NaCl-type tin telluride by PET-OMAD-S (machine-learned potential) => bulk modulus 44 GPa; vs lab value: bulk modulus = 42 GPa (rock-salt)